DFT results

r2SCAN+rVV10 run on a single Au adatom on Al(111) under 3% of biaxial compression finished: distance to the closest Al atom at the transition state for the easiest surface hop = 2.44 Å, height above the topmost atom of the clean surface at the saddle point of the lowest-barrier hop = 1.84 Å, size of the adatom's Hirshfeld spin moment at the activated state of the easiest hop = 0.00 Bohr magnetons